Computed values

| crystal | space group | system | functional | remark | result |
|---|---|---|---|---|---|
| atomic C adsorbed on Al/Ni-terminated NiAl(110) precovered with 8.5 CO per nm² | - | lateral cell area: 0.94 nm² | r²SCAN+rVV10//rev-vdW-DF2 | the same calculation in rev-vdW-DF2 missed its lab check on clean surfaces; the surface itself rearranges | formation energy referenced to gas-phase CH4 and H2 3.65 eV; adsorption energy difference from the bare surface (positive if weaker) 1.58 eV |
| decomposition of adsorbed Co(CO)2(NO) to adsorbed Co(CO)2 and adsorbed NO on Co/Si-terminated CoSi(100) | - | - | harmonic transition-state theory on RPBE//rev-vdW-DF2 | no saddle was found on the path | log10 of the rate constant of the forward reaction in s⁻¹ at 200 °C 11.8; log10 of the rate constant of the forward reaction in s⁻¹ at 300 °C 12.2; log10 of the rate constant of the forward reaction in s⁻¹ at 400 °C 12.5; log10 of the reverse rate coefficient in s⁻¹ per surface site at 300 °C, for unit coverages of the reacting species 10.3 |
| gas-phase reaction Nb(N(CH3)2)5 → NbH(N(CH3)2)4 + CH3NCH2 | - | - | ωB97M(2)//PBE0-D3(BJ) | the same calculation in ωB97M-V missed its lab check on main-group barriers; the saddle lies below the separated products | enthalpy barrier at 298 K for one step 149.2 kJ mol⁻¹ |
| aqueous cleavage of the Si-Cl bond of Si(OSiH3)(OH)2-Cl (a cluster model of SiO2 with leftover Cl) by water (helped by HF) | - | 3 additional explicit water molecules, 1 M etchant, associative mechanism | ωB97M-V/SMD//B3LYP-D4 | this method missed its lab check; the change with temperature is unreliable | maximum Gibbs energy rise from the reactants or any minimum to a later transition state at 80 °C 56.1 kJ mol⁻¹; log10 k (Eyring, per bond, k in s⁻¹, 80 °C, 1 M etchant) 4.6 |
| reaction Cu(Me-amd)* + O* → Cu(CH3NC(CH3)NCH2)* + OH* on Cu(111) | - | Me-amd: N,N'-dimethylacetamidinate | harmonic transition-state theory on optB88-vdW//rev-vdW-DF2 | the same calculation in rev-vdW-DF2 missed its lab check on barriers | log10 k_fwd (s⁻¹ per site, unit coverages) at 200 °C 5.6; log10 k_fwd (s⁻¹ per site, unit coverages) at 300 °C 6.9; log10 k_fwd (s⁻¹ per site, unit coverages) at 400 °C 7.8; log10 of the reverse rate coefficient in s⁻¹ per surface site at 300 °C, for unit coverages of the reacting species 6.8 |
| cubic BN | - | Cl at an interstitial site (Cl_i) | r2SCAN | - | Bader charge of the Cl atom in charge state +1 -0.16 e; Bader charge of the Cl atom in charge state 0 -0.23 e; Bader charge of the Cl atom in charge state -1 -0.13 e |
| cubic AlN | #216 | interstitial H at the intrinsic stacking fault on (111), q = +1 | HSE06 on r²SCAN geometries | not checked against measurements | minimum segregation energy over sites in the planar fault, for the side of the polar fault on which the defect has the lower energy, negative if bound to the fault 0.186 eV; dopant segregation energy at the most favorable site near the fault, taken from the side of the polar fault with the lower dopant energy, negative values meaning segregation is favored 0.000 eV |
| N_O + H near the interface of amorphous Al2O3 on amorphous InGaZnO4 | - | 2.7 Å into the a-InGaZnO4 from interface 2 | TASK | one site in one model; shallow levels aren't counted; includes a wider rearrangement of the stack; its depth differs with its charge | stable charge state at the a-InGaZnO4 VBM 4 e; charge state of lowest formation energy at the conduction band minimum of amorphous InGaZnO4 0.00 e |
| polar orthorhombic (Pca21) Hf0.5Zr0.5O2 with Ge on 6.25% of the cation sites | - | (001) film at -3% biaxial strain, one quasi-random Hf15Zr15Ge2O64 cell, uniform polarization reversal through the tetragonal structure | PBEsol | the same calculation in r2SCAN+rVV10 missed its lab check; real films switch at far lower fields | forward-switching intrinsic E_c, from the steepest gradient of the energy–polarization path 13.4 MV/cm; backward-switching intrinsic E_c, from the steepest gradient of the energy–polarization path 13.6 MV/cm |
| diamond cubic Si | - | C-Sn pair (C_i–Sn_Si), charge -1, spin 1/2, about Cs symmetry, nucleus: Si with 1 C at 1.79 Å, 2 Si at 2.31 Å and 1 Sn at 2.62 Å, 2.67 Å from the atom with the most spin | PBEsol on HSE06 geometries | probably depends on the cell's size; the isotropic part lacks core polarization | ²⁹Si a_iso -37.6 MHz; anisotropic part b of the silicon-29 hyperfine interaction (where A∥ = a + 2b) -1.31 MHz |
| amorphous indium gallium zinc oxide with an atomic ratio of In:Ga:Zn = 2:2:1 | - | O atom (bonded to 2 In, 1 Ga and 1 Zn at 1.81 to 2.51 Å), no defects, quench #8 | r²SCAN with semicore states | such values missed their lab check; a learned potential made the glass; the sign means little, as η is near 1 | ¹⁷O QCC (C_Q) -2.50 MHz |
| Ga2O3 (amorphous) | - | O atom (bonded to 3 Ga; 2.76 Å from the defect) at an O vacancy holding two H (charge +2; as one H on metal and a hydroxyl; the missing O was bonded to 4 Ga; nearest metals Ga at 1.8 Å, Ga at 2.1 Å, Ga at 2.2 Å, Ga at 2.4 Å and Ga at 3.3 Å) | r2SCAN | such values missed their lab check; a learned potential made the glass | ¹⁷O QCC (C_Q) 6.77 MHz; EFG asymmetry parameter η 0.26 |